Calculated properties

According to MACE-MPA-0 (machine-learned potential), monoclinic AlGa<sub>3</sub>Sb<sub>2</sub>PN (Pm) (remark: doubtful: it relaxed to a cell whose proportions differ from the given one's by over 8%) has a transverse wave speed c<sub>T</sub> in a polycrystalline solid of 2.147 km/s and a θ<sub>D</sub>^el of 258.9 K.
According to PET-MAD-S 1.6 (machine-learned potential), rhombohedral Cu<sub>3</sub>HfSe<sub>3</sub>S (R3m) has a transverse wave speed c<sub>T</sub> in a polycrystalline solid of 1.715 km/s and a θ<sub>D</sub>^el of 201.2 K.
According to PBEsol, orthorhombic ordered BaS<sub>0.2</sub>Se<sub>0.8</sub> (Immm) has a transverse wave speed c<sub>T</sub> in a polycrystalline solid of 2.163 km/s and a θ<sub>D</sub>^el of 220.2 K.
According to GAM, monoclinic Sc<sub>2</sub>Se<sub>3</sub> (C2/m) has a transverse wave speed c<sub>T</sub> in a polycrystalline solid of 2.357 km/s and a θ<sub>D</sub>^el of 265.5 K.
According to PET-OMAD-S (machine-learned potential), triclinic AlInZnSe<sub>3</sub>S (P1) has a transverse wave speed c<sub>T</sub> in a polycrystalline solid of 2.147 km/s and a θ<sub>D</sub>^el of 244.8 K.
According to MACE-MPA-0 (machine-learned potential), monoclinic Sc<sub>5</sub>Y<sub>3</sub>O<sub>4</sub> (C2) has a transverse wave speed c<sub>T</sub> in a polycrystalline solid of 3.383 km/s and a θ<sub>D</sub>^el of 433.3 K.
At the r²SCAN level, tetragonal GdTeSe<sub>2</sub>O (P4/nmm) shows a transverse wave speed c<sub>T</sub> in a polycrystalline solid of 2.151 km/s and a θ<sub>D</sub>^el of 252.8 K.
According to PET-OMat-S (machine-learned potential), AlGe3C3N (Pm) has a transverse wave speed c<sub>T</sub> in a polycrystalline solid of 5.132 km/s and a θ<sub>D</sub>^el of 736.6 K.